Computed values

SevenNet-0+D3(BJ) (machine-learned potential) run on calcium zinc oxysulfide (CaZnOS) in #186 (remark: without LO-TO splitting) finished: highest Γ-point phonon frequency = 578 cm⁻¹
r2SCAN+SOC run on Hf2PtAl3 in #65 finished: average volume per atom = 17.1 Å³ per atom
DFT (PBEsol) run on Zr2PdN in #160 finished: heat of formation = -1.18 eV per atom
PET-OMat-S (machine-learned potential) run on Hf2TaNbC4 in #10 finished: average volume per atom = 11.9 Å³ per atom
hybrid DFT (HSE06) run on BaZnTe2O7 in Ama2, -1% biaxial strain in the (001) plane finished: calculated E_g = 3.77 eV
hybrid DFT (HSE06) run on Y2ZrO3 in #139 finished: average volume per atom = 13.1 Å³ per atom
OFR2 run on Sr2YScNi4Zn2 in #21 (remark: doubtful: it includes the strain energy of another functional's geometry) finished: heat of formation = -0.18 eV per atom
Stillinger-Weber (force field) run on HgZnSSe in #160, (0001) plane strained biaxially by -1.5% finished: average volume per atom = 23.5 Å³ per atom
r2SCAN+D3(BJ) run on K2CaGeO4 in #82 finished: calculated minimum direct energy gap = 4.177 eV
DFT (r2SCAN) run on β-Al2TiO5 in Cmcm, +2% uniaxial strain along [001] finished: static k value = 17.8
TASK run on Sc3CuAl3Ge2 in #189 finished: calculated E_g = 0.00 eV
DFT (r2SCAN) run on Pt7Ni2 in #162, (11-20) biaxial strain, ε_∥ = +2.4%, ε_⊥ = 0 finished: magnetic moment per atom = 0.46 Bohr magnetons per atom
hybrid DFT (HSE06) run on ZrTiPd in #129, (001) plane strained biaxially by +1.6% finished: density of states N(E) averaged over approximately E_F ± 0.2 eV = 0.525 states/eV per atom, E_strained − E_unstrained = 3.986 meV/atom, mean in-plane normal stress in the tension-positive convention = 2.284 GPa
MACE-MPA-0 (machine-learned potential) run on AlInGa2P3As in #8 finished: maximum phonon frequency at Γ (simulation cell) = 411.4 cm⁻¹, mixing enthalpy with respect to Fmm2 In2Ga2P3As and Fmm2 Al2Ga2P3As = 1.514 meV/atom
PET-OMat-S (machine-learned potential) run on LaPdBi2 in P4/nmm finished: heat of formation = -0.71 eV per atom
MGGAC run on SnPtSe4 in #10 finished: density of states N(E) averaged over approximately E_F ± 0.2 eV = 0.237 states/eV per atom
DFT-LDA run on LiMgTlF4 in #107 finished: average volume per atom = 14.2 Å³ per atom
vdW-DF3-opt2 run on Hf2NbTe6 in P-31m finished: density of states N(E) averaged over approximately E_F ± 0.4 eV = 0.547 states/eV per atom, mixing enthalpy with respect to P-3m1 HfTe2 and P-3m1 NbTe2 = 27.07 meV/atom
evGW@r2SCAN run on Na2HgBr2I2 in #1, constrained to the Ag2HgBr2I2 lattice finished: calculated E_g = 5.04 eV
DFT (r2SCAN) run on SnPbInI7 in #8 (remark: doubtful: two programs disagree under PBEsol) finished: reciprocal of the direction-averaged inverse hole effective mass = 1.126 m0
SOGGA run on Cd7S4Se3 in #44 finished: average volume per atom = 25.9 Å³ per atom
DFT (PBEsol) run on Ru4TiO8 in #12 finished: heat of formation = -1.19 eV per atom
r2SCAN+D3(BJ)-ATM+SOC run on Rb2KAu3Bi2 in #166, pressurized to 2 GPa finished: average volume per atom = 29.9 Å³ per atom
DFT (PBEsol) run on W3VC4 in Amm2 finished: K_0 = 377 GPa
DFT (r2SCAN) run on FeRh2In in #123, pressurized to 9 GPa finished: lattice constant a = 3.049 Å, c lattice constant = 6.159 Å, mass density = 10.92 g/cc, mean nearest-neighbour (NN) spacing = 2.613 Å, d_min(In–first shell) = 2.726 Å, distance from In to its farthest first-shell neighbor = 3.079 Å
MACE-MPA-0 (machine-learned potential) run on Ba3Sc2ZrS9 in #164 finished: maximum phonon frequency at Γ (simulation cell) = 383.2 cm⁻¹
DFT (r2SCAN) run on NiAl2 in #140 finished: lattice constant a = 5.811 Å, c lattice constant = 4.824 Å, mass density = 4.594 g/cc, mean nearest-neighbour (NN) spacing = 2.451 Å
DFT (r2SCAN) run on TiV2Ga3 in #65, [010] axis strained by +2.4%, remaining dimensions unchanged (remark: without LO-TO splitting) finished: highest Γ-point phonon frequency = 311 cm⁻¹
DFT (r2SCAN) run on Al3Si in #221 finished: bulk resistivity at room temperature = 4.8 uOhm cm
hybrid DFT (HSE06) run on SrMoO4 in P21/m finished: mass density = 4.381 g/cc, mean nearest-neighbour (NN) spacing = 1.868 Å, lattice constant a = 4.346 Å, b = 5.820 Å, c lattice constant = 7.430 Å, β (conventional cell) = 92.84 degrees [experiment: SrMoO4 (I41/a): density 4.662 g/cm³ (298 K)]
PET-OMat-S (machine-learned potential) run on In4PAsSb2 in Pmm2, at 3 GPa finished: average volume per atom = 30.3 Å³ per atom
DFT (r2SCAN) run on LaScNi2Sn2 in P-3m1 finished: density of states N(E) averaged over approximately E_F ± 0.2 eV = 0.428 states/eV per atom, Drude plasma energy ħω_p averaged over directions = 3.625 eV, basal-plane Drude plasma energy ħω_p = 3.726 eV, Drude plasma energy ħω_p along the c axis = 3.412 eV, (ρλ)_avg over directions = 19.42 10⁻¹⁶ Ω m², (ρλ)_ab = 18.61 10⁻¹⁶ Ω m²